DFT results

- Be3S4Te2Zn3 (space group P3m1): r²SCAN theoretical minimum direct band gap 1.871 eV